1. NaSr2O6Cl (Fm-3m, no. 225): DFT-PBEsol lowest optical phonon at the zone centre (negative if imaginary) 31.49 cm⁻¹
2. NbMoN2 (P-3m1, no. 164), -3% axial strain in the [0001] direction: PET-OMat-S (machine-learned potential) energy relative to the unstrained cell 16.09 meV/atom, uniaxial stress, positive in tension -15.96 GPa
3. TiSi3C4 (P3m1, no. 156): DFT-r2SCAN volume 11.0 Å³/atom
4. NiCoIn (P6_3/mmc, no. 194), at p = 16 GPa: MACE-MPA-0 (machine-learned potential) volume 12.9 Å³/atom
5. SnGe2Te3 (P4/mmm, no. 123), at p = 4 GPa: LAK calculated band gap 0.00 eV
6. NbSbO5 (Cc, no. 9): DFT-PBE volume 12.2 Å³/atom
7. AlInGa2O6 (R3, no. 146): DFT-r2SCAN calculated band gap 3.39 eV
8. Sr2IrPdO6 (I4/m, no. 87), cell parameters taken from Sr2IrNiO6: DFT (LDA) magnetic moment 0.00 μB/atom
9. InBi (Pmmn, no. 59): DFT-PBEsol density 9.283 g/cm³, mean distance to the nearest neighbour 3.110 Å, lattice constant a 5.671 Å, lattice constant b 6.220 Å, lattice constant c 3.284 Å, shortest distance from Bi to another atom 3.110 Å
10. Zr4CrC2N3 (I4/mmm, no. 139): DFT-r2SCAN formation energy -1.38 eV/atom
11. cubic CaRuO3: DFT-PBE density 5.215 g/cm³, mean distance to the nearest neighbour 2.122 Å, lattice constant a 3.920 Å, mean distance from the Ca site to its 12 nearest neighbours 2.772 Å
12. Co3Pd3In2Bi2 (Pmm2, no. 25): DFT-PBE calculated band gap 0.00 eV